First-principles data

formula, method, remark, "desorption rate constant at 200 °C, log10(k/s⁻¹)", "desorption rate constant at 300 °C, log10(k/s⁻¹)", "desorption rate constant at 400 °C, log10(k/s⁻¹)"
MoI3* on Mo(110), detailed balance with unit sticking on r2SCAN+rVV10//rev-vdW-DF2, "the same calculation in rev-vdW-DF2 missed its lab check on binding energies; a bond is so stretched that an adsorbate may be little more than its pieces; some starts fell apart, so it may be short-lived", -58.1, -44.8, -35.4
cyclo[CH2CH2CH2CHCH] adsorbate on the Si-terminated (112) facet of tetragonal MoSi2, detailed balance with unit sticking on rev-vdW-DF2, this method missed its lab check on binding energies, 4.3, 6.7, 8.4